{"compound": "am-InGaZnO4 with a surface OH concentration of 6.9 per nm²", "system": "N atom (in C6H17N2OZr; bonded to 2 C and Zr) of the adsorbed product of the step O-Zr(NEtMe)3* + H2O → O-Zr(NEtMe)2(OH)* + HNEtMe (earlier: Zr(NEtMe)4 binds at O-H and loses NEtMe as HNEtMe), coverage 0.86 per nm²", "method": "HSE06 ΔSCF on r2SCAN+rVV10 geometries", "remark": "its lab check passed, but had no case like this; one small patch, and a learned potential made the glass; the surface is metastable, as it has a lower form; the product may have lower forms", "N 1s core ionization energy (relative to the vacuum level of the surface with no adsorbate, calibrated using one experimental peak) [eV]": 402.66}
{"compound": "clean Mo(110) surface", "system": "surface Mo atom (bonded to H and 10 Mo; level with the adsorbate-free surface's top heavy atom; one of 2 alike) beside reacted SiH3(NiPr2) (split into C6H16NSi (on Mo) and H (on Mo)), coverage 0.89 per nm²", "method": "r2SCAN+rVV10", "remark": "other products may be lower", "length of the Mo–H bond [Å]": 1.93, "d_min(Mo–Mo) [Å]": 2.66, "longest Mo-Mo bond distance [Å]": 3.14}
{"compound": "cubic ZnSe", "system": "interstitial phosphorus atom", "method": "DFT-HSE06", "remark": "a lower state may be missing; a charge may not be stable; this method missed its lab check on levels", "ZPL for capture of a valence-band hole (initial charge state 0) [eV]": 1.34, "reorganization energy for hole capture by the q = 0 defect [eV]": 0.99}
{"compound": "Br-loss channel forming GaFBr⁻ in DEA to gaseous GaFBr2", "method": "ωB97M-V//ωB97X-D3(BJ)", "remark": "not checked against measurements", "thermochemical threshold at 0 K [eV]": 0.34}